SnTiS3Te in P3m1 / r2SCAN+rVV10 / atomic volume: 23.3 Å³ per atom